| Compound | Symmetry | Case | Functional | Remark | Result |
|---|---|---|---|---|---|
| Gd2GeO5 | P21/c | - | r2SCAN | - | √⟨u_a²⟩ of O at 298 K 0.092 Å; rms vibrational amplitude of O in the b direction at 298 K 0.084 Å; O c-axis RMS displacement at 298 K 0.091 Å |
| Ba(BF4)F | Pmn21 | electrons as charge carriers | r²SCAN with spin–orbit coupling | - | thermopower at 900 K for a doping level of 1e+18 cm⁻³ -583 μV K⁻¹; thermopower at 900 K for a doping level of 1e+19 cm⁻³ -386 μV K⁻¹; thermopower at 900 K for a doping level of 1e+20 cm⁻³ -202 μV K⁻¹; thermopower at 900 K for a doping level of 1e+21 cm⁻³ -96 μV K⁻¹ |
| AgPS3 | C2/m | - | r²SCAN with spin–orbit coupling | - | ni(900 K) 2.9e+16 cm⁻³ |
| IO2F | P212121 | hole carriers | r²SCAN with spin–orbit coupling | - | thermopower at 600 K for a doping level of 1e+18 cm⁻³ 742 μV K⁻¹; thermopower at 600 K for a doping level of 1e+19 cm⁻³ 544 μV K⁻¹; thermopower at 600 K for a doping level of 1e+20 cm⁻³ 347 μV K⁻¹; thermopower at 600 K for a doping level of 1e+21 cm⁻³ 162 μV K⁻¹ |
| PtGa | P213 | electrons | r²SCAN with spin–orbit coupling | The undoped crystal's own electrons and holes change the coefficient by 10 μV/K or more up to 10²¹ per cm³ at 300 K, up to 10²¹ at 600 K and up to 10²¹ at 900 K, and the second set's often at heavier doping and lower temperature too. Those values, of which some even have their sign reversed, hang on the overlap, and on giving electrons and holes the same relaxation time. HSE06 gives these bands no gap | thermopower at 600 K for a doping level of 1e+18 cm⁻³ 30 μV K⁻¹; thermopower at 600 K for a doping level of 1e+19 cm⁻³ 30 μV K⁻¹; thermopower at 600 K for a doping level of 1e+20 cm⁻³ 29 μV K⁻¹; thermopower at 600 K for a doping level of 1e+21 cm⁻³ 20 μV K⁻¹ |
| La4N2Te3 | C2/m | - | r²SCAN+rVV10 | - | La-projected ⟨ωph⟩ 117 cm^-1; N-projected ⟨ωph⟩ 396 cm^-1; Te-projected ⟨ωph⟩ 91 cm^-1 |
| GaBr2 | Pnna | - | r²SCAN+rVV10 | - | shortest Ga–Br bond length 2.34 Å |
| C16H8Cl2Cu2N4O2 | P-1 | - | r²SCAN with spin–orbit coupling | The undoped crystal's own electrons and holes change the coefficient by 10 μV/K or more up to 10¹⁹ per cm³ at 300 K, up to 10²⁰ at 600 K and up to 10²¹ at 900 K, and the second set's often at heavier doping and lower temperature too. Those values hang on the gap, and on giving electrons and holes the same relaxation time. r2SCAN usually makes a gap too narrow. HSE06 gives these bands a gap of 0.80 eV; The holes are so heavy that they may hop rather than move in bands, which the calculation assumes | ni(300 K) 4.3e+18 cm⁻³; ni(600 K) 9.9e+19 cm⁻³; ni(900 K) 3.1e+20 cm⁻³ |